Simulation summary

compound & symmetry & case & method & remark & result & lab value \\
\hline
AuIn$_2$ & Fm$\bar{3}$m & Ag atom occupying an Au lattice site, 1 in 8 & DFT-r2SCAN & doubtful & density of states within about 0.4 eV of the Fermi energy 0.304 states/eV per atom & - \\
TiAs & P6$_3$/mmc & (11$\bar{2}$0) slab, 5.4 Å film & DFT-PBE & - & density of states within about 0.4 eV of the Fermi energy 0.716 states/eV per atom & - \\
NaCl-type LaAs & - & neutral As monovacancy, 32-atom cell & vdW-DF & - & density of states within about 0.4 eV of the Fermi energy 0.293 states/eV per atom & - \\
Th2Sn3Bi3 & R-3m & Pb substituting for Sn, 1 in 12 & DFT-r2SCAN & - & density of states within about 0.4 eV of the Fermi energy 0.561 states/eV per atom & - \\
Ga$_3$AlAs$_2$Bi$_2$ & Pm & - & PBE+D3(BJ) & - & density of states within about 0.4 eV of the Fermi energy 0.113 states/eV per atom & - \\
HfFe$_2$ & Fd$\bar{3}$m & Zr atom occupying a Hf lattice site, 25% Zr & DFT (LDA) & - & density of states within about 0.4 eV of the Fermi energy 1.240 states/eV per atom; spin polarization near E$_F$ -13.95 %; net magnetic moment of the simulation cell (spin only) 7.449 μ_B; highest spin moment of any atom 1.070 μ_B & - \\
Ti$_5$CN$_4$ & C2/m & neutral Ti monovacancy (next to 6 N), 30-atom cell & DFT (LDA) & - & density of states within about 0.4 eV of the Fermi energy 0.288 states/eV per atom & - \\
WSnSe$_4$ & P$\bar{6}$m2 & - & rev-vdW-DF2 & doubtful: the average over energy may be far from the value at the Fermi level itself, and can even change the other way & density of states within about 0.4 eV of the Fermi energy 0.293 states/eV per atom & - \\
ZrTiS3Se & P3m1 & P substituting for S (site 2 of 3), 1 in 12 & DFT-r2SCAN & doubtful & density of states within about 0.4 eV of the Fermi energy 0.231 states/eV per atom & - \\
CrB-type NbB & - & C atom occupying a B lattice site, 1 in 14 & DFT-PBE & - & density of states within about 0.4 eV of the Fermi energy 0.257 states/eV per atom & - \\
HgGeN2 & P3m1 & Li substituting for Hg, 25% Li & AM05 & - & density of states within about 0.4 eV of the Fermi energy 0.234 states/eV per atom & - \\
CoNiSi$_2$ & Pmmm & Pt atom occupying a Co lattice site, under -3.6% of biaxial strain in the (100) plane, 1 in 8 & DFT-PBEsol & - & density of states within about 0.4 eV of the Fermi energy 0.513 states/eV per atom; spin polarization near E$_F$ -8.80 %; net magnetic moment of the simulation cell (spin only) 1.658 μ_B; highest spin moment of any atom 0.271 μ_B & - \\
W$_2$B & I4/mcm & neutral H interstitial, 24-atom cell & DFT-PBE & - & density of states within about 0.4 eV of the Fermi energy 0.517 states/eV per atom & - \\
Ni2AgSn & Fm-3m & Li substituting for Ni, 1 in 16 & optB88-vdW & - & density of states within about 0.4 eV of the Fermi energy 0.565 states/eV per atom & - \\
TiPdCdZn & Pmm2 & Al atom occupying a Zn lattice site, 25% Al & DFT-PBEsol & - & density of states within about 0.4 eV of the Fermi energy 0.733 states/eV per atom & - \\
LaBC & I4mm & - & DFT-PBEsol & - & density of states within about 0.4 eV of the Fermi energy 0.477 states/eV per atom; enthalpy of mixing ΔH$_{mix}$ from the I4/mmm end members LaC$_2$ and LaB$_2$ 14.86 meV/atom & - \\
Ta$_2$Si & I4/mcm & - & revPBE & - & density of states within about 0.4 eV of the Fermi energy 0.593 states/eV per atom & - \\
Rb$_2$WCl$_6$ & Fm$\bar{3}$m & neutral W monovacancy, 36-atom cell & LAK & doubtful & density of states within about 0.4 eV of the Fermi energy 0.405 states/eV per atom & - \\
B1 ZrN & - & - & WC & - & density of states within about 0.4 eV of the Fermi energy 0.316 states/eV per atom & - \\
Ga & Cmce & - & PBE+D3 & doubtful & density of states within about 0.4 eV of the Fermi energy 0.227 states/eV per atom & - \\
MnFe$_3$CoNi$_{11}$ & P4/mmm & - & DFT-r2SCAN & - & density of states within about 0.4 eV of the Fermi energy 0.569 states/eV per atom; spin polarization near E$_F$ -46.62 %; highest spin moment of any atom 3.367 μ_B & - \\
TiTaNbAl$_9$ & Fmm2 & neutral Al monovacancy (next to 8 Al, 2 Ta and 2 Ti), 36-atom cell & DFT-r2SCAN & - & density of states within about 0.4 eV of the Fermi energy 0.357 states/eV per atom & - \\
ordered CaAs$_{0.5}$P$_{2.5}$ & Cm & - & DFT-PBEsol & - & density of states within about 0.4 eV of the Fermi energy 0.096 states/eV per atom; enthalpy of mixing ΔH$_{mix}$ from the C2/m end members CaAs$_3$ and CaP$_3$ 22.70 meV/atom & - \\
WTiO4 & P-421m & neutral W vacancy, 24-atom cell & optB88-vdW & - & density of states within about 0.4 eV of the Fermi energy 0.223 states/eV per atom & - \\
Ti4AlC2Sb & P-6m2 & Ge substituting for Al, 1 in 4 & DFT-PBEsol & - & density of states within about 0.4 eV of the Fermi energy 0.503 states/eV per atom & - \\
Ti$_8$C$_5$ & R$\bar{3}$m & - & DFT-r2SCAN & - & density of states within about 0.4 eV of the Fermi energy 0.471 states/eV per atom & - \\
Ta$_3$SiGe$_4$ & P$\bar{4}$3m & - & DFT-r2SCAN & - & density of states within about 0.4 eV of the Fermi energy 0.686 states/eV per atom & - \\
Pt & Fm-3m & - & optB88-vdW & - & density of states within about 0.4 eV of the Fermi energy 1.570 states/eV per atom; free-carrier plasma energy averaged over all directions 8.359 eV; ρ × λ (directional average) 3.648 10⁻¹⁶ Ω m² & plasma energy = 6.6 eV (300 K, infrared Drude fit) \\
AuBe5-type ZrNi$_5$ & F$\bar{4}$3m & neutral Ni monovacancy (16-fold site), 24-atom cell & DFT (LDA) & doubtful & density of states within about 0.4 eV of the Fermi energy 1.137 states/eV per atom & - \\
Ti$_2$MoWH$_2$ & Cm & neutral W antisite on the Mo site, 24-atom cell & DFT-PBEsol & - & density of states within about 0.4 eV of the Fermi energy 0.611 states/eV per atom & - \\
MoReS$_2$Te$_2$ & Imm2 & - & LAK & - & density of states within about 0.4 eV of the Fermi energy 0.389 states/eV per atom & - \\
ordered Hf$_{0.5}$Ti$_{0.5}$Si$_2$ & Amm2 & - & vdW-DF & - & density of states within about 0.4 eV of the Fermi energy 0.274 states/eV per atom & - \\